Calculated properties

Compound  Space group  System  Functional  Remark  Result  experiment
α-B  R-3m  +1.6% uniaxial strain along [11-20], other dimensions held  TASK  -  mean electron mass 0.53 electron masses  unstrained B (β-rhombohedral, R-3m): electron mass = 4.5 m_e
monoclinic Pt2Pd5  No. 12  -  WC  -  density of states within about 0.2 eV of the Fermi level 2.020 states/eV per atom  -
TiCrP  P-62m  -  HSE06  doubtful: it includes the strain energy of another functional's geometry  energy of formation -0.75 eV per atom  -
rhombohedral In4AlP4As  No. 160  +2% biaxial strain parallel to (11-20)  HSE06  -  volume 25.8 Å³ per atom  -